ScHf5N3 [C2/m] / DFT (r2SCAN) / principal EFG component V_zz at the Sc site 3.76 ×10²¹ V/m² / Sc-site field-gradient asymmetry parameter 0.47 / size of the Sc NMR quadrupolar coupling C_Q 20.0 MHz / frequency of the uppermost Sc NQR line 4.19 MHz